According to ωB97M-V/SMD//B3LYP-D4, the aqueous cleavage of the Si-N bond of Si(NHSiH3)(NH2)2-NH2 (a cluster model of silicon nitride) by HF with H3O⁺ (3 further explicit waters, etchant at 1 mol/L, its parts already together, associative path) (remark: this method missed its lab check) has a free energy of the pre-reaction complex with respect to the isolated reactants at 25 °C of -35.1 kJ mol⁻¹, a first transition-state free energy referenced to the reactants at infinite separation (silicon–oxygen bond formation, 25 °C) of -27.5 kJ mol⁻¹, a free energy of intermediate 1 (adduct) at 25 °C with respect to the separated reactants of -54.9 kJ mol⁻¹, a Gibbs free energy of the second intermediate (adduct) relative to the separated reactants at 25 °C of -83.7 kJ mol⁻¹, a G(TS3, 2 H transfers) − ΣG(isolated reactants) at 25 °C of -67.0 kJ mol⁻¹ and a ΔG(INT3, adduct) vs. separated reactants at 25 °C of -100.7 kJ mol⁻¹. At the PBE0-D3(BJ)/SMD//B3LYP-D4 level, the aqueous oxidation of the Ge-Ge bond of Ge(SiH3)2(OH)-GeH3 (a cluster model of SiGe) by peracetic acid (microsolvated by 3 additional waters, 1 mol/L etchant, concerted oxidation) (remark: this method missed its lab check) shows a free energy of the pre-reaction complex with respect to the isolated reactants at 25 °C of 14.1 kJ mol⁻¹, a Gibbs energy of the transition state relative to the separated reactants (3 Ge-O bonds form, Ge-Ge breaks and O-O breaks, 25 °C) of 115.5 kJ/mol and a Gibbs free energy change from the separated reactants to the product complex at 25 °C of -332.8 kJ mol⁻¹. At the PBE0-D3(BJ)/SMD//B3LYP-D4 level, the aqueous Si(NH$_{2}$)$_{3}$-NHCH$_{3}$ + HF + H$_{3}$O⁺ reaction (Si–N cleavage, SiCN cluster model) (extra explicit H2O: 3, etchant: 1 mol/L, preassociated, mechanism: associative) (remark: this method missed its lab check) shows a free energy of the pre-reaction complex with respect to the isolated reactants at 25 °C of -61.3 kJ mol⁻¹, a first transition-state free energy referenced to the reactants at infinite separation (silicon–oxygen bond formation, 25 °C) of -37.4 kJ mol⁻¹, a free energy of intermediate 1 (adduct) at 25 °C with respect to the separated reactants of -82.4 kJ mol⁻¹, a ΔG(separated reactants → TS2) at 25 °C with 3 H transfers in TS2 of -71.7 kJ mol⁻¹, a Gibbs free energy of the second intermediate (adduct) relative to the separated reactants at 25 °C of -105.9 kJ mol⁻¹ and a G(TS3, 2 H transfers) − ΣG(isolated reactants) at 25 °C of -100.0 kJ mol⁻¹. At the PBE0-D3(BJ)/SMD//B3LYP-D4 level, water-induced Ge–O bond scission in the SiGe-oxide model cluster Ge(OH)$_{3}$-OSi(OH)$_{3}$ in aqueous media (associative pathway in pure water, 3 extra explicit H2O) (remark: this method missed its lab check) shows a free energy of the pre-reaction complex with respect to the isolated reactants at 25 °C of -0.8 kJ mol⁻¹, a free energy of intermediate 1 (adduct) at 25 °C with respect to the separated reactants of 19.7 kJ mol⁻¹, a Gibbs free energy of the second intermediate (adduct) relative to the separated reactants at 25 °C of 44.4 kJ mol⁻¹, a ΔG(INT3, adduct) vs. separated reactants at 25 °C of 38.0 kJ mol⁻¹ and a Gibbs free energy change from the separated reactants to the product complex at 25 °C of 5.9 kJ mol⁻¹. At the LC-ωPBE-D3(BJ)/SMD//B3LYP-D4 level, the aqueous cleavage of the Sn-O bond of Sn(OH)3-OZn(OH)(H2O)2 (a cluster model of an oxide of In, Ga, Zn or Sn, such as IGZO or ITO) by water (hydrolysis in pure water, 3 additional explicit water molecules) (remark: this method missed its lab check; includes the metal's uptake of water; the metal may hold too few waters; forms with a further bridge, which can be much lower, were left out) shows a free energy of the pre-reaction complex with respect to the isolated reactants at 25 °C of -100.7 kJ mol⁻¹, a transition-state Gibbs energy with respect to the separated reactants (Sn–O scission, 25 °C) of -52.9 kJ mol⁻¹ and a Gibbs free energy change from the separated reactants to the product complex at 25 °C of -60.8 kJ mol⁻¹. According to r2SCAN-D4/SMD//B3LYP-D4, the aqueous cleavage of the Zr-N bond of ZrF3-NHZr(OH)3 (a cluster model of the oxidised surface of a nitride of Zr) by HCl (3 further explicit waters, etchant at 1 mol/L, its parts already together, a path on which the metal first binds the new group) (remark: this method missed its lab check; includes the metal's uptake of water; the metal may hold too few waters; forms with a further bridge, which can be much lower, were left out) has a free energy of the pre-reaction complex with respect to the isolated reactants at 25 °C of -165.3 kJ mol⁻¹, a first transition-state free energy referenced to the reactants at infinite separation (zirconium–chlorine bond formation, 25 °C) of -139.1 kJ mol⁻¹, a free energy at 25 °C of the intermediate with the bond unbroken and a new non-aqua ligand on the metal centre, relative to the isolated reactants of -187.4 kJ mol⁻¹, a G(TS2) − G(separated reactants) for the Zr–N bond-breaking step at 25 °C of -127.7 kJ mol⁻¹ and a Gibbs free energy change from the separated reactants to the product complex at 25 °C of -230.2 kJ mol⁻¹. According to LC-ωPBE-D3(BJ)/SMD//B3LYP-D4, the aqueous cleavage of the Zn-O bond of Zn(OH)(H2O)2-OZn(OH)(H2O)2 (a cluster model of an oxide of In, Ga, Zn or Sn, such as IGZO or ITO) by water (helped by NH3) (hydrolysis in 1 M etchant with 3 extra explicit solvent waters) (remark: this method missed its lab check; includes the metal's uptake of water; the metal may hold too few waters; forms with a further bridge, which can be much lower, were left out) has a free energy of the pre-reaction complex with respect to the isolated reactants at 25 °C of -13.5 kJ mol⁻¹, a transition-state Gibbs energy with respect to the separated reactants (Zn–O scission, 25 °C) of 28.5 kJ mol⁻¹ and a Gibbs free energy change from the separated reactants to the product complex at 25 °C of 5.4 kJ mol⁻¹. At the ωB97M-V/SMD//B3LYP-D4 level, the splitting of the silicon model compound SiH$_{2}$(SiH$_{3}$)-SiH$_{3}$ at the Si-Si bond by the F⁻ anion in water (associative pathway, 3 additional explicit waters, etchant concentration 1 mol/L) (remark: this method missed its lab check) shows a free energy of the pre-reaction complex with respect to the isolated reactants at 25 °C of 35.6 kJ mol⁻¹, a first transition-state free energy referenced to the reactants at infinite separation (silicon–fluorine bond formation, 25 °C) of 66.8 kJ mol⁻¹, a free energy of intermediate 1 (adduct) at 25 °C with respect to the separated reactants of 59.1 kJ mol⁻¹, a ΔG(separated reactants → Int2) at 25 °C, with the bond cleaved and a new substituent on the central atom of 93.2 kJ mol⁻¹, a Gibbs free energy of TS3 (Si–O bond formation with H transfer) relative to the separated reactants at 25 °C of 97.1 kJ mol⁻¹ and a Gibbs free energy change from the separated reactants to the product complex at 25 °C of -33.2 kJ mol⁻¹. At the DLPNO-CCSD(T)/CBS//B3LYP-D4 plus ωB97M-V/SMD solvation level, the wet chemical oxidation of the Si-Si bond in silicon (cluster model SiH(SiH$_{3}$)F-SiH$_{3}$) by aqueous HO$_{2}$⁻ (multistep oxidation in 1 M etchant with 3 extra explicit solvent waters) (remark: this method missed its lab check) shows a free energy of the pre-reaction complex with respect to the isolated reactants at 25 °C of 16.8 kJ mol⁻¹, a free energy of intermediate 1 (adduct) at 25 °C with respect to the separated reactants of 19.8 kJ mol⁻¹, a Gibbs energy of the second transition state relative to the separated reactants (Si-O forms and Si-O breaks, 25 °C) of 26.3 kJ/mol, a Gibbs energy of the second intermediate relative to the separated reactants (with the bond whole, 25 °C) of 9.8 kJ/mol, a Gibbs energy of the third transition state relative to the separated reactants (Si-O forms and Si-O breaks, 25 °C) of 24.3 kJ/mol and a ΔG(INT3, adduct) vs. separated reactants at 25 °C of -29.1 kJ mol⁻¹. According to PBE0-D3(BJ)/SMD//B3LYP-D4, Si–H bond cleavage in Si(SiH$_{3}$)(OH)$_{2}$-H (Si cluster model) by H2O in aqueous solution (associative pathway in pure water, 3 extra explicit H2O) (remark: this method missed its lab check) has a free energy of the pre-reaction complex with respect to the isolated reactants at 25 °C of 4.5 kJ mol⁻¹, a free energy of the adduct intermediate relative to the isolated reactants at 25 °C of 83.2 kJ mol⁻¹, a Gibbs free energy of TS2 (Si–H bond cleavage with H transfer) relative to the separated reactants at 25 °C of 83.3 kJ mol⁻¹ and a Gibbs free energy change from the separated reactants to the product complex at 25 °C of -67.6 kJ mol⁻¹. At the r2SCAN-D4/SMD//B3LYP-D4 level, Ti-O bond breaking by Cl⁻(aq) in TiO$_{2}$ modeled as a Ti(OH)$_{3}$-OTi(OH)$_{3}$ cluster (microsolvated by 3 extra waters, 1 mol/L etchant, metal binds the entering ligand first) (remark: this method missed its lab check; includes the metal's uptake of water; the metal may hold too few waters; forms with a further bridge, which can be much lower, were left out) shows a free energy of the pre-reaction complex with respect to the isolated reactants at 25 °C of -15.2 kJ mol⁻¹, a first transition-state free energy referenced to the reactants at infinite separation (titanium–chlorine bond formation, 25 °C) of 47.2 kJ mol⁻¹, a free energy at 25 °C of the intermediate with the bond unbroken and a new non-aqua ligand on the metal centre, relative to the isolated reactants of 29.7 kJ mol⁻¹, a G(TS2) − G(separated reactants) for the Ti–O bond-breaking step at 25 °C of 45.2 kJ mol⁻¹ and a Gibbs free energy change from the separated reactants to the product complex at 25 °C of 29.2 kJ mol⁻¹. At the PBE0-D3(BJ)/SMD//B3LYP-D4 level, the aqueous cleavage of the Si-O bond of Si(OH)2F-OSiH3 (a cluster model of SiO2) by water (helped by acetic acid) (associative pathway, 3 additional explicit waters, etchant concentration 1 mol/L) (remark: this method missed its lab check) shows a free energy of the pre-reaction complex with respect to the isolated reactants at 25 °C of 5.7 kJ mol⁻¹, a first transition-state free energy referenced to the reactants at infinite separation (silicon–oxygen bond formation, 25 °C) of 42.1 kJ mol⁻¹, a free energy of intermediate 1 (adduct) at 25 °C with respect to the separated reactants of 33.4 kJ mol⁻¹, a ΔG(separated reactants → TS2) at 25 °C with 2 H transfers in TS2 of 44.8 kJ mol⁻¹, a Gibbs free energy of the second intermediate (adduct) relative to the separated reactants at 25 °C of 46.6 kJ mol⁻¹ and a ΔG(INT3, adduct) vs. separated reactants at 25 °C of 51.8 kJ mol⁻¹. At the ωB97M-V/C-PCM//B3LYP-D4 level, H$_{2}$SO$_{4}$-assisted hydrolysis of the Si–O bond in the SiO$_{2}$ cluster model SiF$_{3}$-OSi(OH)$_{3}$ in aqueous solution (extra explicit H2O: 3, etchant: 1 mol/L, preassociated, mechanism: associative) (remark: this method missed its lab check) shows a free energy of the pre-reaction complex with respect to the isolated reactants at 25 °C of 14.3 kJ mol⁻¹, a free energy of intermediate 1 (adduct) at 25 °C with respect to the separated reactants of 29.5 kJ mol⁻¹, a ΔG(separated reactants → TS2) at 25 °C with 2 H transfers in TS2 of 64.0 kJ mol⁻¹, a Gibbs free energy of the second intermediate (adduct) relative to the separated reactants at 25 °C of 49.3 kJ mol⁻¹, a ΔG(separated reactants → H-transfer TS3) at 25 °C of 48.0 kJ mol⁻¹ and a ΔG(INT3, adduct) vs. separated reactants at 25 °C of 40.7 kJ mol⁻¹. According to ωB97M-V/SMD//B3LYP-D4, Si-O bond breaking by F⁻(aq) in SiO$_{2}$ modeled as a Si(OH)$_{3}$-OSiH$_{3}$ cluster (associative pathway, 3 additional explicit waters, etchant concentration 1 mol/L) (remark: this method missed its lab check) has a free energy of the pre-reaction complex with respect to the isolated reactants at 25 °C of 10.1 kJ mol⁻¹, a first transition-state free energy referenced to the reactants at infinite separation (silicon–fluorine bond formation, 25 °C) of 32.6 kJ mol⁻¹, a free energy of the adduct intermediate relative to the isolated reactants at 25 °C of 24.5 kJ mol⁻¹, a G(TS2) − G(separated reactants) for the Si–O bond-breaking step at 25 °C of 57.1 kJ mol⁻¹ and a Gibbs free energy change from the separated reactants to the product complex at 25 °C of 26.5 kJ mol⁻¹. At the r2SCAN-D4/SMD//B3LYP-D4 level, In-P bond breaking by acid hydrolysis (H$_{3}$O⁺, aqueous) in the InCl$_{2}$(H$_{2}$O)-PH$_{2}$ cluster model of InP (hydrolysis in 1 M etchant with 3 extra explicit solvent waters) (remark: this method missed its lab check; includes the metal's uptake of water; the metal may hold too few waters) shows a free energy of the pre-reaction complex with respect to the isolated reactants at 25 °C of 20.9 kJ mol⁻¹, a free energy ΔG at 25 °C of the first activated complex, for transfer of H, taking the separated reactants as zero of 61.8 kJ mol⁻¹, a Gibbs energy of the reaction intermediate referenced to the infinitely separated reactants (bond still intact, nothing newly coordinated to the metal except water, 25 °C) of 3.2 kJ mol⁻¹, a G(TS2) − G(separated reactants) for the In–P bond-breaking step at 25 °C of 22.2 kJ mol⁻¹ and a Gibbs free energy change from the separated reactants to the product complex at 25 °C of 9.7 kJ mol⁻¹. At the ωB97M-V/SMD//B3LYP-D4 level, the aqueous cleavage of the Zn-O bond of Zn(OH)(H2O)2-OZn(OH)(H2O)2 (a cluster model of an oxide of In, Ga, Zn or Sn, such as IGZO or ITO) by HO2⁻ (keeping its O-O bond) (microsolvated by 3 extra waters, 1 mol/L etchant, metal binds the entering ligand first) (remark: this method missed its lab check; includes the metal's uptake of water; the metal may hold too few waters; forms with a further bridge, which can be much lower, were left out) shows a free energy of the pre-reaction complex with respect to the isolated reactants at 25 °C of -26.8 kJ mol⁻¹, a Gibbs energy of activation for TS1 measured from the separated reactants (Zn-O formation and H transfer, 25 °C) of -19.4 kJ mol⁻¹, a free energy at 25 °C of the intermediate with the bond unbroken and a new non-aqua ligand on the metal centre, relative to the isolated reactants of -27.6 kJ mol⁻¹, a G(TS2) − G(separated reactants) for the Zn–O bond-breaking step at 25 °C of -4.0 kJ mol⁻¹ and a Gibbs free energy change from the separated reactants to the product complex at 25 °C of -12.6 kJ mol⁻¹. According to LC-ωPBE-D3(BJ)/SMD//B3LYP-D4, hydrolysis of the Si–N bond in the silicon nitride cluster model Si(OH)3-NHSi(OH)3 by water in aqueous solution (associative reaction in pure water with 3 more waters included explicitly) (remark: this method missed its lab check) has a free energy of the pre-reaction complex with respect to the isolated reactants at 25 °C of 10.1 kJ mol⁻¹, a first transition-state free energy referenced to the reactants at infinite separation (silicon–oxygen bond formation, 25 °C) of 67.2 kJ mol⁻¹, a free energy of intermediate 1 (adduct) at 25 °C with respect to the separated reactants of 61.6 kJ mol⁻¹, a ΔG(separated reactants → TS2) at 25 °C with 2 H transfers in TS2 of 69.8 kJ mol⁻¹, a Gibbs free energy of the second intermediate (adduct) relative to the separated reactants at 25 °C of 21.0 kJ mol⁻¹ and a G(TS3, Si-N breaking) − ΣG(isolated reactants) at 25 °C of 26.8 kJ mol⁻¹. At the DLPNO-CCSD(T)/CBS//B3LYP-D4 plus ωB97M-V/SMD solvation level, the reaction of HF with Ge(OH)$_{3}$–OSiH$_{3}$ (model compound for oxidized SiGe) that cleaves the Ge–O linkage in aqueous solution (associative pathway, 3 additional explicit waters, etchant concentration 1 mol/L) (remark: this method missed its lab check) shows a free energy of the pre-reaction complex with respect to the isolated reactants at 25 °C of 27.3 kJ mol⁻¹, a first transition-state Gibbs energy referenced to infinitely separated reactants (germanium–fluorine bond formation and 2 hydrogen transfers, 25 °C) of 47.9 kJ mol⁻¹, a free energy of intermediate 1 (adduct) at 25 °C with respect to the separated reactants of 37.9 kJ mol⁻¹, a Gibbs free energy of the second intermediate (adduct) relative to the separated reactants at 25 °C of 34.7 kJ mol⁻¹, a G(TS3, Ge-O breaking) − ΣG(isolated reactants) at 25 °C of 33.7 kJ mol⁻¹ and a Gibbs free energy change from the separated reactants to the product complex at 25 °C of 26.0 kJ mol⁻¹. At the ωB97M-V/C-PCM//B3LYP-D4 level, the aqueous cleavage of the In-N bond of In(OH)2(H2O)-NH2 (a cluster model of InN) by HF (3 further explicit waters, etchant at 1 mol/L, a path on which the metal first binds the new group) (remark: this method missed its lab check; includes the metal's uptake of water; the metal may hold too few waters) shows a free energy of the pre-reaction complex with respect to the isolated reactants at 25 °C of -37.1 kJ mol⁻¹, a first transition-state free energy referenced to the reactants at infinite separation (indium–fluorine bond formation, 25 °C) of -12.1 kJ mol⁻¹, a free energy at 25 °C of the intermediate with the bond unbroken and a new non-aqua ligand on the metal centre, relative to the isolated reactants of -58.1 kJ mol⁻¹, a G(TS2) − G(separated reactants) for the In–N bond-breaking step at 25 °C of -7.6 kJ mol⁻¹ and a Gibbs free energy change from the separated reactants to the product complex at 25 °C of -16.4 kJ mol⁻¹. At the LC-ωPBE-D3(BJ)/SMD//B3LYP-D4 level, the cleavage of the Si-N bond in Si(NHSiH$_{3}$)(OH)$_{2}$-NHSiH$_{3}$ (a Si3N4 model cluster) by aqueous F⁻ (associative pathway, 3 additional explicit waters, etchant concentration 1 mol/L) (remark: this method missed its lab check) shows a free energy of the pre-reaction complex with respect to the isolated reactants at 25 °C of 26.2 kJ mol⁻¹, a first transition-state free energy referenced to the reactants at infinite separation (silicon–fluorine bond formation, 25 °C) of 55.5 kJ mol⁻¹, a free energy of intermediate 1 (adduct) at 25 °C with respect to the separated reactants of 41.0 kJ mol⁻¹, a Gibbs free energy of the second intermediate (adduct) relative to the separated reactants at 25 °C of 65.6 kJ mol⁻¹, a Gibbs free energy change from the isolated reactants to the third transition state (coupled Si-N cleavage and H transfer) at 25 °C of 70.8 kJ mol⁻¹ and a Gibbs free energy change from the separated reactants to the product complex at 25 °C of 15.5 kJ mol⁻¹. According to ωB97M-V/C-PCM//B3LYP-D4, the aqueous oxidation of the Ge-Ge bond of GeH2(GeH3)-GeH3 (a cluster model of germanium) by peracetic acid with HF (one-step oxidation mechanism, with 3 additional explicit waters, etchant as a preformed complex at 1 M) (remark: this method missed its lab check) has a free energy of the pre-reaction complex with respect to the isolated reactants at 25 °C of 44.0 kJ mol⁻¹ and a Gibbs free energy change from the separated reactants to the product complex at 25 °C of -333.0 kJ mol⁻¹. At the ωB97M-V/SMD//B3LYP-D4 level, the aqueous cleavage of the Si-N bond of Si(NH2)3-NHSiH3 (a cluster model of silicon nitride) by water (helped by ethylenediamine) (3 further explicit waters, etchant at 1 mol/L, associative path) (remark: this method missed its lab check) shows a free energy of the pre-reaction complex with respect to the isolated reactants at 25 °C of 17.4 kJ mol⁻¹, a first transition-state free energy referenced to the reactants at infinite separation (silicon–oxygen bond formation, 25 °C) of 65.7 kJ mol⁻¹, a free energy of intermediate 1 (adduct) at 25 °C with respect to the separated reactants of 62.6 kJ mol⁻¹, a Gibbs free energy change from the isolated reactants to the second transition state (hydrogen transfer) at 25 °C of 65.0 kJ mol⁻¹, a Gibbs free energy of the second intermediate (adduct) relative to the separated reactants at 25 °C of 59.3 kJ mol⁻¹ and a ΔG(separated reactants → H-transfer TS3) at 25 °C of 59.8 kJ mol⁻¹. At the r2SCAN-D4/SMD//B3LYP-D4 level, the aqueous cleavage of the Ge-O bond of Ge(OH)3-OSiH3 (a cluster model of SiGe's oxide) by HO2⁻ (keeping its O-O bond) (associative pathway, 3 additional explicit waters, etchant concentration 1 mol/L) (remark: this method missed its lab check) shows a free energy of the pre-reaction complex with respect to the isolated reactants at 25 °C of -14.8 kJ mol⁻¹, a first transition-state free energy referenced to the reactants at infinite separation (germanium–oxygen bond formation, 25 °C) of 4.4 kJ mol⁻¹, a free energy of the adduct intermediate relative to the isolated reactants at 25 °C of -29.7 kJ mol⁻¹, a G(TS2) − G(separated reactants) for the Ge–O bond-breaking step at 25 °C of 11.2 kJ mol⁻¹ and a Gibbs free energy change from the separated reactants to the product complex at 25 °C of -15.4 kJ mol⁻¹. At the r2SCAN-D4/SMD//B3LYP-D4 level, the two-HF pathway for Si–N cleavage of the silicon nitride model cluster Si(NHSiH$_{3}$)$_{2}$F-NHSiH$_{3}$ in water (extra explicit H2O: 3, etchant: 1 mol/L, preassociated, mechanism: associative) (remark: this method missed its lab check) shows a free energy of the pre-reaction complex with respect to the isolated reactants at 25 °C of 36.9 kJ mol⁻¹, a first transition-state free energy referenced to the reactants at infinite separation (silicon–fluorine bond formation, 25 °C) of 41.9 kJ mol⁻¹, a free energy of intermediate 1 (adduct) at 25 °C with respect to the separated reactants of -11.2 kJ mol⁻¹, a Gibbs free energy of the second intermediate (adduct) relative to the separated reactants at 25 °C of -8.8 kJ mol⁻¹, a G(TS2) − G(separated reactants) for the Si–N bond-breaking step at 25 °C of 12.0 kJ mol⁻¹ and a Gibbs free energy change from the separated reactants to the product complex at 25 °C of -64.7 kJ mol⁻¹. According to ωB97M-V/SMD//B3LYP-D4, the aqueous oxidation of the Ge-H bond of GeH(GeH3)2-H (a cluster model of germanium) by H2O2 (1 further explicit water, etchant at 1 mol/L, one-step oxidation) (remark: this method missed its lab check) has a free energy of the pre-reaction complex with respect to the isolated reactants at 25 °C of 28.4 kJ mol⁻¹ and a Gibbs free energy change from the separated reactants to the product complex at 25 °C of -336.2 kJ mol⁻¹. According to LC-ωPBE-D3(BJ)/SMD//B3LYP-D4, the aqueous cleavage of the Si-O bond of Si(OSiH3)2(OH)-OSiH3 (a cluster model of SiO2) by H2O2 (keeping its O-O bond) (3 further explicit waters, etchant at 1 mol/L, associative path) (remark: this method missed its lab check) has a free energy of the pre-reaction complex with respect to the isolated reactants at 25 °C of 27.0 kJ mol⁻¹, a free energy of intermediate 1 (adduct) at 25 °C with respect to the separated reactants of 73.8 kJ mol⁻¹, a Gibbs free energy change from the isolated reactants to the second transition state (hydrogen transfer) at 25 °C of 84.2 kJ mol⁻¹, a Gibbs free energy of the second intermediate (adduct) relative to the separated reactants at 25 °C of 86.5 kJ mol⁻¹, a G(TS3, Si-O breaking) − ΣG(isolated reactants) at 25 °C of 92.3 kJ mol⁻¹ and a Gibbs free energy change from the separated reactants to the product complex at 25 °C of 50.6 kJ mol⁻¹. According to ωB97M-V/SMD//B3LYP-D4, the aqueous cleavage of the Zr-N bond of Zr(OH)3-NHZr(OH)3 (a cluster model of the oxidised surface of a nitride of Zr) by F⁻ (3 further explicit waters, etchant at 1 mol/L, a path on which the metal first binds the new group) (remark: this method missed its lab check; includes the metal's uptake of water; the metal may hold too few waters; forms with a further bridge, which can be much lower, were left out) has a free energy of the pre-reaction complex with respect to the isolated reactants at 25 °C of -123.3 kJ mol⁻¹, a first transition-state free energy referenced to the reactants at infinite separation (zirconium–fluorine bond formation, 25 °C) of -110.5 kJ mol⁻¹, a free energy at 25 °C of the intermediate with the bond unbroken and a new non-aqua ligand on the metal centre, relative to the isolated reactants of -172.3 kJ mol⁻¹, a G(TS2) − G(separated reactants) for the Zr–N bond-breaking step at 25 °C of -114.2 kJ mol⁻¹ and a Gibbs free energy change from the separated reactants to the product complex at 25 °C of -201.4 kJ mol⁻¹. According to PBE0-D3(BJ)/SMD//B3LYP-D4, the aqueous cleavage of the Si-N bond of Si(NH2)3-NHSi(CH3)3 (a cluster model of SiCN) by HF with H3O⁺ (3 further explicit waters, etchant at 1 mol/L, its parts already together, associative path) (remark: this method missed its lab check) has a free energy of the pre-reaction complex with respect to the isolated reactants at 25 °C of -57.8 kJ mol⁻¹, a first transition-state free energy referenced to the reactants at infinite separation (silicon–fluorine bond formation, 25 °C) of -27.7 kJ mol⁻¹, a free energy of intermediate 1 (adduct) at 25 °C with respect to the separated reactants of -117.0 kJ mol⁻¹, a ΔG of TS2 vs. separated reactants (Si–O formation, 25 °C) of -58.6 kJ mol⁻¹, a Gibbs free energy of the second intermediate (adduct) relative to the separated reactants at 25 °C of -84.4 kJ mol⁻¹ and a G(TS3, 2 H transfers) − ΣG(isolated reactants) at 25 °C of -77.4 kJ mol⁻¹. According to LC-ωPBE-D3(BJ)/SMD//B3LYP-D4, hydrolytic Si–N scission mediated by aqueous NH$_{3}$ in a Si(NHSiH$_{3}$)$_{2}$(OH)-NHSiH$_{3}$ cluster representing silicon nitride (associative pathway, 3 additional explicit waters, etchant concentration 1 mol/L) (remark: this method missed its lab check) has a free energy of the pre-reaction complex with respect to the isolated reactants at 25 °C of 19.8 kJ mol⁻¹, a first transition-state free energy referenced to the reactants at infinite separation (silicon–oxygen bond formation, 25 °C) of 63.0 kJ mol⁻¹, a free energy of intermediate 1 (adduct) at 25 °C with respect to the separated reactants of 59.9 kJ mol⁻¹, a Gibbs free energy change from the isolated reactants to the second transition state (hydrogen transfer) at 25 °C of 63.7 kJ mol⁻¹, a Gibbs free energy of the second intermediate (adduct) relative to the separated reactants at 25 °C of 62.2 kJ mol⁻¹ and a ΔG(separated reactants → H-transfer TS3) at 25 °C of 67.9 kJ mol⁻¹. At the ωB97M-V/C-PCM//B3LYP-D4 level, the GeH$_{2}$(SiH$_{3}$)-SiH$_{3}$ + H$_{2}$O$_{2}$ reaction in water (Ge–Si bond oxidation, cluster model of SiGe) (multistep oxidation in 1 M etchant with 3 extra explicit solvent waters) (remark: this method missed its lab check) shows a free energy of the pre-reaction complex with respect to the isolated reactants at 25 °C of 38.5 kJ mol⁻¹, a G$_{rel}$ (intermediate, scissile bond intact, 25 °C, zero at separated reactants) of 114.1 kJ mol⁻¹, a Gibbs energy of the second transition state relative to the separated reactants (Ge-O forms, Ge-Si breaks, O-O breaks and 2 H transfers, 25 °C) of 138.9 kJ/mol and a Gibbs free energy change from the separated reactants to the product complex at 25 °C of -391.3 kJ mol⁻¹. At the ωB97M-V/SMD//B3LYP-D4 level, Si–Si acid hydrolysis of Si(SiH$_{3}$)$_{2}$(OH)-SiH$_{3}$ (silicon cluster model, aqueous, with H$_{3}$O⁺) (with 3 extra water molecules treated explicitly, 1 mol L⁻¹ etchant, direct pathway involving no adduct) (remark: this method missed its lab check; probably too high, as the hydronium must stay beside the bond) shows a free energy of the pre-reaction complex with respect to the isolated reactants at 25 °C of 28.6 kJ mol⁻¹, a Gibbs free energy of the transition state (Si–O formation, Si–Si cleavage and 3 H transfers) relative to the separated reactants at 25 °C of 160.5 kJ mol⁻¹ and a Gibbs free energy change from the separated reactants to the product complex at 25 °C of -45.2 kJ mol⁻¹. At the LC-ωPBE-D3(BJ)/SMD//B3LYP-D4 level, Al-N bond breaking by F⁻(aq) in AlN modeled as an Al(OH)$_{2}$(H$_{2}$O)-NHAl(OH)$_{2}$(H$_{2}$O) cluster (microsolvated by 3 extra waters, 1 mol/L etchant, metal binds the entering ligand first) (remark: this method missed its lab check; includes the metal's uptake of water; the metal may hold too few waters; forms with a further bridge, which can be much lower, were left out) shows a free energy of the pre-reaction complex with respect to the isolated reactants at 25 °C of 3.6 kJ mol⁻¹, a first transition-state Gibbs energy referenced to infinitely separated reactants (aluminum–fluorine bond formation and 2 hydrogen transfers, 25 °C) of 35.3 kJ mol⁻¹, a free energy at 25 °C of the intermediate with the bond unbroken and a new non-aqua ligand on the metal centre, relative to the isolated reactants of -25.6 kJ mol⁻¹, a G(TS2) − G(separated reactants) for the Al–N bond-breaking step at 25 °C of 30.5 kJ mol⁻¹ and a Gibbs free energy change from the separated reactants to the product complex at 25 °C of -57.8 kJ mol⁻¹.